Simulation summary

Task: estimate the DFT (PBEsol) result for Cs2SF4Cl2 (I4/m).
Answer: cell parameter a 7.116 angstrom, unit-cell edge length c 9.725 angstrom, mass density 3.000 g cm⁻³ and nearest-neighbor distance averaged over all atoms 2.211 angstrom

Task: estimate the r²SCAN+D3(BJ) result for F (fluorine) (R-3m) (at 3 gigapascals) (remark: doubtful).
Answer: cell parameter a 2.837 angstrom, unit-cell edge length c 10.11 angstrom, mass density 2.687 g cm⁻³, nearest-neighbor distance averaged over all atoms 1.398 angstrom, shortest F–neighbor distance in the first coordination shell 1.398 angstrom and distance from F to its farthest first-shell neighbor 1.398 angstrom
In experiments on F2 (solid) at ambient pressure, the density is 1.9 g/cm³.

Q: What does r2SCAN meta-GGA give for LiCd2GaTe4 (I-42m) (at 3 gigapascals)?
A: The cell parameter a is 6.307 angstrom, the unit-cell edge length c is 12.20 angstrom, the mass density is 5.557 g cm⁻³, the nearest-neighbor distance averaged over all atoms is 2.649 angstrom, the shortest Te–neighbor distance in the first coordination shell is 2.594 angstrom and the distance from Te to its farthest first-shell neighbor is 2.775 angstrom.

Q: What does r2SCAN meta-GGA give for In2Ga2P3Sb (Cmm2)?
A: The cell parameter a is 8.207 angstrom, the unit cell dimension b is 8.273 angstrom, the unit-cell edge length c is 5.884 angstrom, the mass density is 4.853 g cm⁻³ and the nearest-neighbor distance averaged over all atoms is 2.475 angstrom.

Q: What does r2SCAN meta-GGA give for Al2SnSe (I-42d) ((110)-plane biaxial strain: +1%)?
A: The cell parameter a is 5.981 angstrom, the unit-cell edge length c is 12.21 angstrom, the mass density is 3.827 g cm⁻³, the nearest-neighbor distance averaged over all atoms is 2.587 angstrom, the shortest Se–neighbor distance in the first coordination shell is 2.572 angstrom and the distance from Se to its farthest first-shell neighbor is 2.588 angstrom.

Task: estimate the r2SCAN meta-GGA result for ScTi2InC (P4/mmm).
Answer: cell parameter a 4.263 angstrom, unit-cell edge length c 4.471 angstrom, mass density 5.468 g cm⁻³ and nearest-neighbor distance averaged over all atoms 2.329 angstrom

Q: What does r²SCAN+D3(BJ) give for TiV2SnS8 (P2/m)?
A: The cell parameter a is 6.024 angstrom, the unit cell dimension b is 3.402 angstrom, the unit-cell edge length c is 11.36 angstrom, the mass density is 3.744 g cm⁻³, the nearest-neighbor distance averaged over all atoms is 2.406 angstrom and the β (conventional cell) is 90.37 °.

Q: What does DFT (PBEsol) give for KNaAg2C4N4 (P2/m) (at 6 gigapascals)?
A: The cell parameter a is 6.215 angstrom, the unit cell dimension b is 3.318 angstrom, the unit-cell edge length c is 8.516 angstrom, the mass density is 3.632 g cm⁻³, the nearest-neighbor distance averaged over all atoms is 1.525 angstrom and the shortest Ag–neighbor distance in the first coordination shell is 2.006 angstrom.

Q: What does r2SCAN meta-GGA give for Cu2ScAlSe4 (I-42m) (+0.5% biaxial strain in the (001) plane)?
A: The cell parameter a is 5.789 angstrom, the unit-cell edge length c is 10.94 angstrom, the mass density is 4.666 g cm⁻³, the nearest-neighbor distance averaged over all atoms is 2.432 angstrom, the shortest Sc–neighbor distance in the first coordination shell is 2.591 angstrom and the distance from Sc to its farthest first-shell neighbor is 2.591 angstrom.

Task: estimate the r2SCAN meta-GGA result for Ba2Zn4Bi3P (C222).
Answer: cell parameter a 7.162 angstrom, unit cell dimension b 10.51 angstrom, unit-cell edge length c 7.002 angstrom, mass density 7.527 g cm⁻³, nearest-neighbor distance averaged over all atoms 2.849 angstrom and shortest P–neighbor distance in the first coordination shell 2.585 angstrom

Q: What does r2SCAN meta-GGA give for Ca2Sn3O8 (C2/m)?
A: The cell parameter a is 11.36 angstrom, the unit cell dimension b is 6.349 angstrom, the unit-cell edge length c is 5.335 angstrom, the mass density is 5.202 g cm⁻³, the nearest-neighbor distance averaged over all atoms is 2.098 angstrom and the β (conventional cell) is 110.6 °.

Q: What does r2SCAN meta-GGA give for ZnGa2O4 (zinc gallate) (Imma)?
A: The cell parameter a is 5.811 angstrom, the unit cell dimension b is 5.934 angstrom, the unit-cell edge length c is 8.328 angstrom, the mass density is 6.218 g cm⁻³ and the nearest-neighbor distance averaged over all atoms is 1.912 angstrom.
Measurements on ZnGa2O4 (Fd-3m) find a density of 6.1544 g/cm³.

Task: estimate the r2SCAN meta-GGA result for KCuTe (P-6m2).
Answer: cell parameter a 4.432 angstrom, unit-cell edge length c 5.082 angstrom, mass density 4.423 g cm⁻³ and nearest-neighbor distance averaged over all atoms 2.908 angstrom

Q: What does HSE06 hybrid DFT give for SnSi3 (Imm2) (-0.8% axial strain in the [001] direction)?
A: The cell parameter a is 4.036 angstrom, the unit cell dimension b is 13.27 angstrom, the unit-cell edge length c is 6.928 angstrom, the mass density is 3.634 g cm⁻³, the nearest-neighbor distance averaged over all atoms is 2.413 angstrom and the shortest Si–neighbor distance in the first coordination shell is 2.371 angstrom.

Task: estimate the r²SCAN+D3(BJ) result for CSe (Pnma) (at 1.5 GPa).
Answer: cell parameter a 7.629 angstrom, unit cell dimension b 6.155 angstrom, mass density 3.332 g cm⁻³, nearest-neighbor distance averaged over all atoms 1.668 angstrom, shortest C–neighbor distance in the first coordination shell 1.668 angstrom and distance from C to its farthest first-shell neighbor 1.668 angstrom

Q: What does r2SCAN meta-GGA give for Co4GaAl3 (Pmmm)?
A: The cell parameter a is 2.831 angstrom, the unit cell dimension b is 3.997 angstrom, the unit-cell edge length c is 7.996 angstrom, the mass density is 7.090 g cm⁻³, the nearest-neighbor distance averaged over all atoms is 2.444 angstrom and the average distance d_avg from Al to the 8 nearest atoms is 2.449 angstrom.

Task: estimate the r2SCAN meta-GGA result for full-Heusler MnCo2Ge.
Answer: cell parameter a 5.685 angstrom, mass density 8.871 g cm⁻³, nearest-neighbor distance averaged over all atoms 2.462 angstrom, shortest Mn–neighbor distance in the first coordination shell 2.462 angstrom and distance from Mn to its farthest first-shell neighbor 2.462 angstrom
In the lab, it shows a = 5.743 Å (L21, 298 K).

Task: estimate the r2SCAN meta-GGA result for Rh3Pt (I4/mmm).
Answer: cell parameter a 3.834 angstrom, unit-cell edge length c 7.675 angstrom, mass density 14.83 g cm⁻³ and nearest-neighbor distance averaged over all atoms 2.711 angstrom

Q: What does HSE06 hybrid DFT give for KNa2Au3P2 (R-3m)?
A: The cell parameter a is 5.929 angstrom, the unit-cell edge length c is 18.78 angstrom, the mass density is 6.428 g cm⁻³, the nearest-neighbor distance averaged over all atoms is 2.673 angstrom, the shortest K–neighbor distance in the first coordination shell is 3.568 angstrom and the distance from K to its farthest first-shell neighbor is 3.719 angstrom.

Task: estimate the r2SCAN meta-GGA result for MnIr3 (Pm-3m).
Answer: cell parameter a 3.814 angstrom, mass density 18.91 g cm⁻³ and nearest-neighbor distance averaged over all atoms 2.697 angstrom

Q: What does r²SCAN+D3(BJ) give for SO2 (sulfur dioxide) (P212121) (at 2 gigapascals)?
A: The cell parameter a is 4.000 angstrom, the unit cell dimension b is 5.436 angstrom, the mass density is 2.367 g cm⁻³, the nearest-neighbor distance averaged over all atoms is 1.442 angstrom, the shortest O–neighbor distance in the first coordination shell is 1.440 angstrom and the distance from O to its farthest first-shell neighbor is 1.447 angstrom.
When SO2 (phase not stated) at ambient pressure is measured, the density is 1.928 g/cm³ (82 K).

Task: estimate the r2SCAN meta-GGA result for InAlMo2O8 (P-3m1) ((0001)-plane biaxial strain: -0.5%).
Answer: cell parameter a 5.546 angstrom, unit-cell edge length c 7.252 angstrom, mass density 3.969 g cm⁻³, nearest-neighbor distance averaged over all atoms 1.864 angstrom, shortest O–neighbor distance in the first coordination shell 1.724 angstrom and distance from O to its farthest first-shell neighbor 1.883 angstrom

Q: What does r2SCAN meta-GGA give for TaSi (Pnma) (-1% axial strain in the [001] direction)?
A: The cell parameter a is 6.420 angstrom, the unit cell dimension b is 3.838 angstrom, the unit-cell edge length c is 4.902 angstrom, the mass density is 11.49 g cm⁻³, the nearest-neighbor distance averaged over all atoms is 2.484 angstrom and the shortest Ta–neighbor distance in the first coordination shell is 2.558 angstrom.

Task: estimate the rev-vdW-DF2 result for 3R-tungsten disulfide (+2.4% axial strain in the [11-20] direction).
Answer: cell parameter a 3.180 angstrom, unit-cell edge length c 18.43 angstrom, mass density 7.542 g cm⁻³, nearest-neighbor distance averaged over all atoms 2.410 angstrom, shortest W–neighbor distance in the first coordination shell 2.410 angstrom and distance from W to its farthest first-shell neighbor 2.430 angstrom
When unstrained WS2 (3R, R3m) is measured, a = 3.16, c = 18.45 Å and the density is 7.73 g/cm³.